Calculated properties

wurtzite indium(III) arsenide (10-10) (P6_3mc) (11.2 Å film) was studied in r2SCAN+SOC (remark: doubtful: it includes the strain energy of another functional's geometry), where its surface energy equals 0.50 J/m2. Experiment gives InAs (F-43m) a surface energy of 0.43 J/m² (single crystal, (110) face, indentation).
A nanosheet of SnBiSbTe4 (R3m) (2 layers) was studied in optB88-vdW (remark: doubtful), where its electron affinity equals 4.56 eV.